Computed values

Calculations on ordered NbBr1.5Cl2.5 [P1] with PBE+D3(BJ) yield an average Br nearest-neighbor distance of 2.464 angstrom. Calculations on K2PdBr3Cl [Amm2] with DFT (PBEsol) yield an average Br nearest-neighbor distance of 2.427 angstrom.